* reaction Mo(EtCp)* + O* → Mo(cyclo[C(CHCH3)CHCHCHCH])* + OH* on Mo(110): harmonic transition-state theory on rev-vdW-DF2 (remark: this method missed its lab check on barriers; the barrier may be too low, as DFT didn't follow the whole path) log10(kf/s⁻¹) at 200 °C, per site at unit coverages -3.4, log10(kf/s⁻¹) at 300 °C, per site at unit coverages -0.6, log10(kf/s⁻¹) at 400 °C, per site at unit coverages 1.3, log10 of the reverse rate coefficient in s⁻¹ per surface site at 300 °C, for unit coverages of the reacting species 3.8
* CH₃F* → CH₃* + F* on Ru(0001): harmonic transition-state theory on rev-vdW-DF2 (remark: this method missed its lab check on barriers) 200 °C forward rate constant, log10(k/s⁻¹) -0.2, 300 °C forward rate constant, log10(k/s⁻¹) 1.8, 400 °C forward rate constant, log10(k/s⁻¹) 3.3, log10 of the reverse rate coefficient in s⁻¹ per surface site at 300 °C, for unit coverages of the reacting species -8.7, log10 of the reaction probability per gas-surface collision at 300 °C -10.5
* the reaction AlH2(acac)* → AlH(acac)* + H* on Ir(111), acac: acetylacetonate: harmonic transition-state theory on rev-vdW-DF2 (remark: this method missed its lab check on barriers; a bond is so stretched that an adsorbate may be little more than its pieces) 200 °C forward rate constant, log10(k/s⁻¹) 12.9, 300 °C forward rate constant, log10(k/s⁻¹) 13.0, 400 °C forward rate constant, log10(k/s⁻¹) 13.0
* the reaction N2H4* → 2 NH2* on Rh(111): harmonic transition-state theory on r²SCAN+rVV10//rev-vdW-DF2 (remark: the same calculation in rev-vdW-DF2 missed its lab check on barriers; the slab's lower magnetic state isn't used) 200 °C forward rate constant, log10(k/s⁻¹) 8.8, 300 °C forward rate constant, log10(k/s⁻¹) 9.5, 400 °C forward rate constant, log10(k/s⁻¹) 10.1, log10 of the reverse rate coefficient in s⁻¹ per surface site at 300 °C, for unit coverages of the reacting species -3.4, log10 of the reaction probability per gas-surface collision at 300 °C 0.0